SevenNet-l3i5+D3(BJ) (machine-learned potential) run on Li2TeCl6 (space group P-31m), uniaxial strain ε = +1.5% along [1-100] finished: strain energy = 0.648 meV atom⁻¹, σ_uniaxial (tensile > 0) = 0.576 GPa
PET-OMAD-S (machine-learned potential) run on Pd3Ni3Ag2AuSn6 (space group R3), (10-10) biaxial strain, ε = -2% finished: strain energy = 8.911 meV atom⁻¹, average in-plane stress (tensile positive) = -4.183 GPa
DFT (r2SCAN) run on double perovskite NaLa2TaO6, +1.5% [010]/[001] shear strain finished: strain energy = 0.647 meV atom⁻¹, shear stress component = 1.004 GPa
r2SCAN+rVV10 run on Mg2CdGeS4 (space group Cm), (001) biaxial strain, ε = +2% finished: strain energy = 6.992 meV atom⁻¹, average in-plane stress (tensile positive) = 2.925 GPa
CHGNet 0.3.0 (machine-learned potential) run on paramelaconite (Cu4O3), (110)-plane biaxial strain: -2.4%, cell clamped out of plane finished: strain energy = 11.20 meV atom⁻¹, average in-plane stress (tensile positive) = -6.733 GPa
MACE-MPA-0 (machine-learned potential) run on TaNb2Ni2Al7 (space group Cm), (100) biaxial strain, ε = +1% finished: strain energy = 2.818 meV atom⁻¹, average in-plane stress (tensile positive) = 2.929 GPa
PET-OMAD-S (machine-learned potential) run on TiCr2 (space group Fd-3m), -1.2% uniaxial strain along [111] finished: strain energy = 0.946 meV atom⁻¹, σ_uniaxial (tensile > 0) = -1.882 GPa
PET-OMat-S (machine-learned potential) run on Zr2WTi2C5 (space group R3m), uniaxial strain ε = +1% along [0001] finished: strain energy = 1.334 meV atom⁻¹, σ_uniaxial (tensile > 0) = 3.823 GPa
Stillinger-Weber (force field) run on Cd2Zn3STe4 (space group R3m), +4.5% [1-100]/[11-20] shear strain finished: strain energy = 3.699 meV atom⁻¹, shear stress component = 0.947 GPa
SevenNet-0 (machine-learned potential) run on Ti5Ni3 (space group P4/mmm), +2.4% biaxial strain in the (001) plane, other dimensions held finished: strain energy = 14.40 meV atom⁻¹, average in-plane stress (tensile positive) = 6.284 GPa
DFT (r2SCAN) run on KNbO3 (space group Amm2), +3% [001]/[100] shear strain finished: strain energy = 2.978 meV atom⁻¹, shear stress component = 2.577 GPa
SevenNet-l3i5 (machine-learned potential) run on CrPtPdNi (space group P2/m), (010) biaxial strain, ε = +1.6% finished: strain energy = 6.673 meV atom⁻¹, average in-plane stress (tensile positive) = 4.939 GPa
PET-MAD-S 1.6 (machine-learned potential) run on Ba3Ge4 (space group Cmmm), (001) biaxial strain, ε = -1% finished: strain energy = 1.259 meV atom⁻¹, average in-plane stress (tensile positive) = -0.637 GPa
DFT (r2SCAN) run on HfPtGe (space group Pnma), (010) biaxial strain, ε = +1.5% finished: strain energy = 6.614 meV atom⁻¹, average in-plane stress (tensile positive) = 4.106 GPa
PET-OMat-S (machine-learned potential) run on TiW2NiSi4 (space group Pm), uniaxial strain ε = -1.2% along [010] (remark: doubtful: it relaxed to a cell whose proportions differ from the given one's by over 8%) finished: strain energy = 0.624 meV atom⁻¹, σ_uniaxial (tensile > 0) = -1.035 GPa
PET-OMat-S (machine-learned potential) run on LaPtGaN (space group P4/nmm), under uniaxial strain of +2.4% in the [100] direction, other dimensions fixed finished: strain energy = 4.619 meV atom⁻¹, σ_uniaxial (tensile > 0) = 3.391 GPa